Within r²SCAN+rVV10, the reaction N-H* + HfCp(NMe2)3 → N-Hf(C5H5)(NMe2)2* + HNMe2 (HfCp(NMe2)3 = (cyclopentadienyl)tris(dimethylamido)hafnium) at a full inhibitor layer of 1,2,4-triazole (bound by triazole + NH2* → C2H2N3* + NH3; 3.4 per nm²) on a-Si3N4 with 4.3 NH2/nm² and 4.3 NH/nm² (1.16 nm² cell) (remark: an unconfirmed saddle; one patch of a glass that a learned potential made; the slab has a lower form) is found to have a shorter reacting H-N distance at the transition state of 1.21 angstrom, a longer of the two reacting H-N distances at the TS of 1.41 angstrom, a shorter reacting Hf-N distance at the transition state of 2.21 angstrom and a longer of the two reacting Hf-N distances at the TS of 4.25 angstrom. Within r²SCAN+rVV10, the reaction O-H* + Hf(NMe2)4 → O-Hf(NMe2)3* + HNMe2 (Hf(NMe2)4 = tetrakis(dimethylamido)hafnium) at a full inhibitor layer of ethanol (bound by EtOH + OH* → C2H5O* + H2O; 4.1 per nm²), less one molecule per cell, on amorphous TiO2 with 4.1 OH per nm² (1.46 nm² cell) (remark: one patch of a glass that a learned potential made) is found to have a reacting H···N separation at the transition state of 2.28 angstrom, a reacting Hf···O separation at the transition state of 2.39 angstrom, a reacting O···H separation at the transition state of 0.98 angstrom and a reacting Hf···N separation at the transition state of 2.19 angstrom. Within r²SCAN+rVV10, the reaction O-H* + Mo(NtBu)2(NMe2)2 → O-Mo(NtBu)2(NMe2)* + HNMe2 (Mo(NtBu)2(NMe2)2 = bis(tert-butylimido)bis(dimethylamido)molybdenum) at a full inhibitor layer of ethanol (bound by EtOH + OH* → C2H5O* + H2O; 5.4 per nm²), less one molecule per cell, on amorphous Al2O3 with 7.2×10¹⁴ OH/cm² (1.11 nm² cell) (remark: one patch of a glass that a learned potential made; the slab has a lower form) is found to have a reacting H···N separation at the transition state of 1.36 angstrom, a reacting Mo···O separation at the transition state of 2.26 angstrom, a reacting O···H separation at the transition state of 1.13 angstrom and a reacting Mo···N separation at the transition state of 2.13 angstrom. Within r²SCAN+rVV10, the reaction O-H* + Hf(NMe2)4 → O-Hf(NMe2)3* + HNMe2 (Hf(NMe2)4 = tetrakis(dimethylamido)hafnium) at a full inhibitor layer of bis(dimethylamino)dimethylsilane (bound by SiMe2(NMe2)2 + H* → SiC4H12N* + C2H7N; 1.4 per nm²), less one molecule per cell, on Cu2O(100) with bridging OH at an areal density of 5.6/nm², standing in for copper's native oxide (1.43 nm² cell) (remark: an unconfirmed saddle) is found to have a reacting H···N separation at the transition state of 1.53 angstrom, a reacting Hf···O separation at the transition state of 2.35 angstrom, a reacting O···H separation at the transition state of 1.08 angstrom and a reacting Hf···N separation at the transition state of 2.15 angstrom. Within r²SCAN+rVV10, the reaction [C4H8O]H* + Hf(NMe2)4 → [C4H8O]Hf(NMe2)3* + HNMe2 (Hf(NMe2)4 = tetrakis(dimethylamido)hafnium) at a full inhibitor layer of butanal (bound by butanal + H* → C4H9O*; 3.0 per nm²) on hydroxylated m-ZrO2(-111) with 4.5 bridging OH/nm² (1.33 nm² cell) is found to have a reacting H···N separation at the transition state of 2.40 angstrom, a reacting Hf···O separation at the transition state of 2.42 angstrom, a reacting O···H separation at the transition state of 0.97 angstrom and a reacting Hf···N separation at the transition state of 2.09 angstrom. Within r²SCAN+rVV10, the reaction O-H* + HfCp(NMe2)3 → O-Hf(C5H5)(NMe2)2* + HNMe2 (HfCp(NMe2)3 = (cyclopentadienyl)tris(dimethylamido)hafnium) at a full inhibitor layer of hexanethiol (bound by HexSH + OH* → C6H13S* + H2O; 4.2 per nm²), less one molecule per cell, on amorphous HfO2 with 6.7×10¹⁴ OH/cm² (1.19 nm² cell) (remark: a surface atom is drawn up, over an unknown barrier; an unconfirmed saddle; one patch of a glass that a learned potential made) is found to have a reacting H···N separation at the transition state of 1.15 angstrom, a reacting Hf···O separation at the transition state of 3.23 angstrom, a reacting O···H separation at the transition state of 1.37 angstrom and a reacting Hf···N separation at the transition state of 2.17 angstrom. The reaction O-H* + HfCp(NMe2)3 → O-Hf(C5H5)(NMe2)2* + HNMe2 (HfCp(NMe2)3 = (cyclopentadienyl)tris(dimethylamido)hafnium) at a full inhibitor layer of butyltrihydroxysilane (bound by Si(nBu)(OH)3 + H* → SiC4H11O2* + H2O; 2.8 per nm²), less one molecule per cell, on amorphous SiO2 with 4.1 OH per nm² (1.45 nm² cell) was studied in r²SCAN+rVV10 (remark: one patch of a glass that a learned potential made; the slab has a lower form), where its reacting H···N separation at the transition state equals 1.04 angstrom, its reacting Hf···O separation at the transition state equals 2.89 angstrom, its reacting O···H separation at the transition state equals 1.79 angstrom and its reacting Hf···N separation at the transition state equals 2.31 angstrom. Within r²SCAN+rVV10, the reaction [C6H5N]H* + Ta(NMe2)5 → [C6H5N]Ta(NMe2)4* + HNMe2 (Ta(NMe2)5 = pentakis(dimethylamido)tantalum) at a full inhibitor layer of aniline (bound by aniline → C6H6N* + ½ H2; 2.0 per nm²) on clean W(110) (1.48 nm² cell) (remark: an unconfirmed saddle) is found to have a shorter reacting H-N distance at the transition state of 1.20 angstrom, a longer of the two reacting H-N distances at the TS of 1.45 angstrom, a shorter reacting Ta-N distance at the transition state of 2.21 angstrom and a longer of the two reacting Ta-N distances at the TS of 3.86 angstrom. The reaction RuCp2 → C10H9Ru* + H* (by C-H scission, with the H going to the surface's N; RuCp2 = bis(cyclopentadienyl)ruthenium) at a full inhibitor layer of ethanol (bound by EtOH → C2H5O* + ½ H2; 6.7 per nm²), less one molecule per cell, on bare TiN(100) (1.78 nm² cell) was studied in r²SCAN+rVV10, where its reacting H···N separation at the transition state equals 1.18 angstrom, its reacting C···H separation at the transition state equals 1.60 angstrom and its reacting C···Ti separation at the transition state equals 2.47 angstrom. The reaction [C6H5N]H* + Hf(NEtMe)4 → [C6H5N]Hf(NEtMe)3* + HNEtMe (Hf(NEtMe)4 = tetrakis(ethylmethylamido)hafnium) at a full inhibitor layer of aniline (bound by aniline → C6H6N* + ½ H2; 1.9 per nm²) on clean Ru(0001) (1.57 nm² cell) was studied in r²SCAN+rVV10, where its shorter reacting H-N distance at the transition state equals 1.31 angstrom, its longer of the two reacting H-N distances at the TS equals 1.33 angstrom, its shorter reacting Hf-N distance at the transition state equals 2.29 angstrom and its longer of the two reacting Hf-N distances at the TS equals 2.39 angstrom. The reaction [C4H9O3P]H* + Hf(NMe2)4 → [C4H9O3P]Hf(NMe2)3* + HNMe2 (Hf(NMe2)4 = tetrakis(dimethylamido)hafnium) at a full inhibitor layer of butylphosphonic acid (bound by BuPO3H2 + OH* → PC4H10O3* + H2O; 4.7 per nm²), less one molecule per cell, on amorphous Ta2O5 with 4.7×10¹⁴ OH/cm² (1.27 nm² cell) was studied in r²SCAN+rVV10 (remark: one patch of a glass that a learned potential made; the reference layer relaxed to a lower form; the slab has a lower form), where its reacting H···N separation at the transition state equals 1.44 angstrom, its reacting Hf···O separation at the transition state equals 3.53 angstrom, its reacting O···H separation at the transition state equals 1.11 angstrom and its reacting Hf···N separation at the transition state equals 2.14 angstrom. Within r²SCAN+rVV10, the reaction [C6H5N]H* + SiH2(NEt2)2 → [C6H5N]SiH2(NEt2)* + HNEt2 (SiH2(NEt2)2 = bis(diethylamino)silane) at a full inhibitor layer of aniline (bound by aniline → C6H6N* + ½ H2; 2.6 per nm²) on bare Mo(110) (1.54 nm² cell) (remark: an unconfirmed saddle) is found to have a shorter reacting H-N distance at the transition state of 1.05 angstrom, a longer of the two reacting H-N distances at the TS of 1.94 angstrom, a shorter reacting Si-N distance at the transition state of 1.89 angstrom and a longer of the two reacting Si-N distances at the TS of 2.70 angstrom.